When BaOsF₆ (barium osmium fluoride) in R3̄ is calculated with HISS, the theoretical bandgap energy is 3.39 eV.
When HfAuIn in Cmcm is calculated with PET-OMAD-S (machine-learned potential), the polycrystalline shear modulus in the Voigt-Reuss-Hill approximation is 25.27 GPa, the Hill-averaged Young's modulus is 69.40 GPa, the ν_H is 0.373, the longitudinal sound speed in the polycrystalline material is 3.115 km/s, the isotropic aggregate V_S is 1.401 km/s and the Debye temperature Θ_D from the average sound velocity is 170.3 K.